1. Rb3Pu3SnSe8 [R-3m]: r2SCAN+rVV10 mean Bader charge on rubidium atoms 0.80 e, mean Bader charge on plutonium atoms 1.76 e, mean Bader charge on tin atoms 1.27 e, mean Bader charge on selenium atoms -1.12 e
2. 1T-tantalum diselenide [P-3m1, No. 164]: r2SCAN+rVV10 mean Bader charge on tantalum atoms 1.71 e, mean Bader charge on selenium atoms -0.86 e
3. K2Mo2O3(O2)4·4H2O [P-1, No. 2]: r²SCAN mean Bader charge on potassium atoms 0.90 e, mean Bader charge on molybdenum atoms 2.76 e, mean Bader charge on oxygen atoms -0.82 e, mean Bader charge on hydrogen atoms 0.63 e
4. Pb3Cs2 [C2/c, No. 15]: r²SCAN mean Bader charge on cesium atoms 0.68 e, mean Bader charge on lead atoms -0.45 e